* Y4Al3GaO12 (P-1, triclinic): r²SCAN enthalpy of mixing ΔH_mix from the Pnma end members YGaO3 and YAlO3 5.053 meV/atom